Computed values

r²SCAN gives zinc replacing silicon at the Shockley partial of 30° character in silicon in Fd-3m, cubic (Burgers vector 1/6⟨112⟩, line along ⟨110⟩, glide plane (111), core structure: glide set, with its core atoms paired along the line, one defect per 15.4 Å of line) (remark: this method missed its lab check) a binding energy to the dislocation (positive if they attract, Fermi level 0.14 eV above the valence band) of 1.05 eV and a binding energy to the dislocation (positive if they attract, Fermi level 0.73 eV above the valence band) of 0.47 eV.
r²SCAN predicts that Be on Si's site at the Si core of the Lomer edge dislocation in SiC in F-43m (Burgers vector 1/2⟨110⟩, line along ⟨110⟩, glide plane (001), core structure: 5/7 ring, one defect per 12.3 Å of line) (remark: this method missed its lab check in Si; may be much too strong, as the cell's other dislocations add to the shear; the crystal between the cell's cores is strongly sheared) has a binding energy to the dislocation (positive if they attract, Fermi level at mid-gap, charge 0 at the core and -1 in the bulk) of 1.36 eV, a binding energy to the dislocation (positive if they attract, charge 0) of 2.04 eV, a binding energy to the dislocation (positive if they attract, charge -1) of 1.38 eV and a binding energy to the dislocation (positive if they attract, charge -2) of 0.82 eV.
HSE06 on r2SCAN geometries predicts that germanium on the gallium sublattice at the Ga-core Lomer dislocation in gallium arsenide in F-43m, cubic (Burgers vector 1/2⟨110⟩, line along ⟨110⟩, glide plane (001), core structure: 5/7 ring, one defect per 16.0 Å of line) (remark: the same calculation in r2SCAN missed its lab check in Si; includes the potential of a charged line, which depends on the cell; the crystal between the cell's cores is strongly sheared) has a binding energy to the dislocation (positive if they attract, charge +1) of 1.05 eV.
dielectric-dependent r2SCAN hybrid on r2SCAN geometries predicts that Mn on Al's site at the As core of the 90° Shockley partial in AlAs in F-43m (Burgers vector 1/6⟨112⟩, line along ⟨110⟩, glide plane (111), core structure: glide set, with the double-period reconstruction, one defect per 16.1 Å of line) (remark: the same calculation in r2SCAN missed its lab check in Si; includes the potential of a charged line, which depends on the cell) has a binding energy to the dislocation (positive if they attract, charge -1) of 0.83 eV.
r²SCAN predicts that Mg on Ga's site at the Ga core of the 30° Shockley partial in GaP in F-43m (Burgers vector 1/6⟨112⟩, line along ⟨110⟩, glide plane (111), core structure: glide set, with its core atoms paired along the line, one defect per 15.4 Å of line) (remark: this method missed its lab check in Si; includes the potential of a charged line, which depends on the cell) has a binding energy to the dislocation (positive if they attract, charge -1) of 0.24 eV.
HSE06 on r2SCAN geometries gives interstitial O at the Lomer edge dislocation in C in Fd-3m (Burgers vector 1/2⟨110⟩, line along ⟨110⟩, glide plane (001), core structure: 5/7 ring, one defect per 10.1 Å of line) (remark: the same calculation in r2SCAN missed its lab check in Si; the crystal between the cell's cores is strongly sheared) a binding energy to the dislocation (positive if they attract, charge 0) of 7.82 eV.
dielectric-dependent r2SCAN hybrid on r2SCAN geometries predicts that Be_Ga substitutional defect at a 90° Shockley partial with Ga core in gallium antimonide in F-43m, cubic (Burgers vector 1/6⟨112⟩, line along ⟨110⟩, glide plane (111), core structure: glide set, with the double-period reconstruction, one defect per 17.3 Å of line) (remark: the same calculation in r2SCAN missed its lab check in Si; only the best place tried, as it's hardly bound or is repelled; includes the potential of a charged line, which depends on the cell; an electronic state is unsure) has a binding energy to the dislocation (positive if they attract, charge -1) of -0.19 eV.
RPBE on PBEsol geometries predicts that W-site Sc impurity at the mixed dislocation (b = 1/2⟨111⟩, character angle 71°) in tungsten in Im-3m, cubic (slip vector 1/2⟨111⟩ on (110), line sense along ⟨111⟩, one defect per 8.2 Å of dislocation length) (remark: the same calculation in r2SCAN missed its lab check) has a binding energy to the dislocation (positive if they attract) of 0.76 eV.
HSE06 on r2SCAN geometries gives Cu on In's site at the In core of the 90° Shockley partial in InP in F-43m (Burgers vector 1/6⟨112⟩, line along ⟨110⟩, glide plane (111), core structure: glide set, with the double-period reconstruction, one defect per 16.7 Å of line) (remark: the same calculation in r2SCAN missed its lab check in Si) a binding energy to the dislocation (positive if they attract, Fermi level 64% of the way up the gap, charge 0 at the core and -2 in the bulk) of 1.37 eV and a binding energy to the dislocation (positive if they attract, charge 0) of 2.24 eV.
HSE06 on r2SCAN geometries gives Ca on Al's site at the threading screw (c-type) dislocation in AlN in P63mc (Burgers vector [0001], line along [0001], lowest core structure found, one defect per 10.0 Å of line) (remark: the same calculation in r2SCAN missed its lab check in Si) a binding energy to the dislocation (positive if they attract, charge -1) of 4.19 eV and a binding energy to the dislocation (positive if they attract, charge 0) of 5.23 eV.
HSE06 on r2SCAN geometries gives interstitial H at the perfect basal screw dislocation in GaN in P63mc (Burgers vector 1/3⟨11-20⟩, line along ⟨11-20⟩, core structure: shuffle set, in the middle of a six-membered ring, one defect per 12.7 Å of line) (remark: the same calculation in r2SCAN missed its lab check in Si) a binding energy to the dislocation (positive if they attract, charge +1) of 1.58 eV and a binding energy to the dislocation (positive if they attract, charge -1) of 2.27 eV.
HSE06 on r2SCAN geometries gives Al_Cd at the Te core of the 30° Shockley partial dislocation in cadmium telluride in F-43m, cubic (b = (1/6)⟨112⟩, line along ⟨110⟩, gliding on (111), most stable core structure found, 18.5 Å of dislocation line per defect) (remark: the same calculation in r2SCAN missed its lab check in Si; includes the potential of a charged line, which depends on the cell) a binding energy to the dislocation (positive if they attract, charge +1) of 0.54 eV.